* (100)-oriented ZrN with a clean surface, etch step *Zr + *NH2 + HBr(g) → *Zr-Br + NH3(g) (HBr turning NH2 into NH3; once the site has reacted with 2 HBr), simulation cell with a 1.36 nm² cross-section parallel to the surface: r²SCAN+rVV10 (remark: other bonds change too) new Zr–Br bond length in the product 3.02 Å